Compound  Symmetry  System  Functional  Calculated band gap [eV]
InGeGaTe3  I4mm  +1% biaxial strain in the (100) plane  HSE06  0.00
PbMg4Te3Se2  C2/m  -  HSE06  1.59
InB3N4  P-43m  -  HSE06  4.64
Ga₃Al₂P₂Sb₃  R3m, No. 160  +1% (0001) biaxial strain  HSE06  0.82